DFT results

tetragonal Ga4PN2Sb (P-4m2, no. 115) was studied in HSE12, where its wavenumber of the lowest-lying optical phonon at the Brillouin zone centre (negative if imaginary) equals 54.27 cm⁻¹. NaCl-type gallium(II) telluride (-1% [111] uniaxial strain) was studied in revTPSS, where its average DOS within approximately ±0.2 eV of the Fermi level equals 0.393 states/eV per atom, its mean Fermi velocity ⟨v_F⟩ equals 11.55 10⁵ m/s, its E_strain equals 0.235 meV atom⁻¹ and its uniaxial stress σ (positive in tension) equals -0.344 GPa. Within HSE, tetragonal YTi2AlC (P4/mmm, no. 123) (remark: doubtful: it includes the strain energy of another functional's geometry) is found to have an enthalpy of formation of -0.47 eV/atom. Within SevenNet-0 (machine-learned potential), Ni2PtPd (P4/mmm) (remark: without LO-TO splitting) is found to have a highest-frequency Γ mode without LO–TO splitting of 224 cm⁻¹. Within SevenNet-l3i5 (machine-learned potential), rhombohedral MgLu2IrO6 (R-3, no. 148) is found to have a wavenumber of the lowest-lying optical phonon at the Brillouin zone centre (negative if imaginary) of 100.7 cm⁻¹. Within GGA-PBEsol, tetragonal YTi2Rh3 (P4/mmm, no. 123) is found to have a cell volume per atom of 16.1 Å³ per atom. When unstrained MgTe (β, wurtzite, P63mc) is measured, the band gap is 3.49 eV (direct). wurtzite MgTe (P63mc) (-3% uniaxial strain along [11-20]) was studied in LAK, where its calculated minimum direct energy gap equals 3.130 eV. Within PET-OMAD-S+D3(BJ) (machine-learned potential), orthorhombic Zn3Se2Te (C222, no. 21) is found to have a cell volume per atom of 23.4 Å³ per atom.